B2 YCd (Pm-3m) was studied in r2SCAN, where its mean energy of a set of vacancies equals 1.50 eV. Within r2SCAN, BiAsS3 (Pnma) is found to have a net moment of 0.0 μB per atom. Experiment gives BaY2S4 (Pnma) a density of 4.03 g/cm³ (CaFe2O4 type, X-ray density). Within r2SCAN+rVV10, BaY2S4 (Pnma) is found to have a density of 4.13 g/cm³, an energy above competing phases of -78 meV/atom and a cohesive energy of 5.83 eV/atom. TcCo5Ga2 (I4/mmm) was studied in r2SCAN, where its net moment equals 1.0 μB per atom. Pr2Ni3Ge5 (Ibam) was studied in PBEsol, where its shear modulus equals 65 GPa and its Young's modulus equals 165 GPa. Within r2SCAN, ZrFe2Si2 (I4/mmm) is found to have a density of 6.03 g/cm³, an energy above competing phases of -15 meV/atom, a cohesive energy of 5.43 eV/atom and a states at Fermi level of 0.26 per eV per atom. The (112) surface of NdGaSi (I41md) was studied in r2SCAN (remark: on the Si side of (112), next to Ga, Nd and Si), where its energy of H2's fragments side by side in r2SCAN equals -0.56 eV. The (1 0 0) surface plane of Sc5Ga2Sb (Cmcm) was studied in r2SCAN+rVV10, where its surface energy equals 1.4 J/m². Within the study of adsorption in HSE06+D4 (starting from r2SCAN's structures), the (1 0 0) surface plane of Ta6SnSb (Pm-3) is found to have an adsorption energy of OH by HSE06+D4 of -2.401 eV. Zr3VFe8 (P3m1) was studied in r2SCAN, where its density equals 7.38 g/cm³, its energy above competing phases equals 49 meV/atom, its cohesive energy equals 5.05 eV/atom and its states at Fermi level equals 0.78 per eV per atom. Cu2TcI6 (R-3) was studied in r2SCAN+rVV10, where its calculated band gap equals 0.5 eV. Within HSE06, InSiS3 (R-3) is found to have a calculated least direct gap of 2.86 eV and a calculated band gap with spin-orbit coupling of 2.26 eV. Within RPBE, the (001) surface of Pt6Si5 (P21/m) is found to have a work function of 4.9 eV. Within r2SCAN, Pd9GaSn2 (I4mm) is found to have a bulk modulus of 169 GPa. Within r2SCAN, Tb2Ta2C3 (R-3m) is found to have a volume of 15 Å³ per atom. Within r2SCAN+rVV10, Ca4LaTe5 (I4/mmm) is found to have a net moment of 0.0 μB per atom. Within r2SCAN+rVV10, Ba2ZnAs2 (Ibam) (remark: another defect is cheaper) is found to have an energy of the cheapest swap of two unlike atoms of 3.48 eV. Within r2SCAN, Sc4Ni3Ru (Im-3m) is found to have a volume of 16 Å³ per atom. Within r2SCAN, PdIrO4 (P2/m) is found to have a bulk modulus of 200 GPa. Hf9W4B (P6_3/mmc) was studied in r2SCAN, where its surface energy of the lowest termination of the easiest face equals 1.95 J/m². Zr4Sb2O11 (C2/c) was studied in HSE06, where its least vertical distance from the electrons' band to the next, near its edge, in HSE06, up to 5 eV equals 0.00 eV. Fe4Ni3 (I4/mmm) was studied in r2SCAN, where its bulk modulus equals 188 GPa. Within r2SCAN, Sc6S5 (C2/m) is found to have an elongation of the equilibrium shape of 1, a flatness of the equilibrium shape of 1, a share of the equilibrium shape on its main form of face of 67 %, a mean surface energy of the equilibrium shape of 0.70 J/m², a formation energy of a 5 nm particle of -1.804 eV per atom and a sphericity of the equilibrium shape of 0.81. Y6BiO12 (R-3) was studied in r2SCAN, where its elongation of the equilibrium shape equals 1, its flatness of the equilibrium shape equals 1.03, its share of the equilibrium shape on its main form of face equals 63 %, its mean surface energy of the equilibrium shape equals 0.933 J/m², its formation energy of a 5 nm particle equals -3.135 eV per atom and its sphericity of the equilibrium shape equals 0.88.